Computed values

r2SCAN+rVV10//rev-vdW-DF2 predicts that CCN* dissociation into CN* and C* on the Si-terminated Mo₃Si(110) surface (remark: the same calculation in rev-vdW-DF2 missed its lab check) has a reaction barrier measured from the adsorbed reactant of 1.84 eV.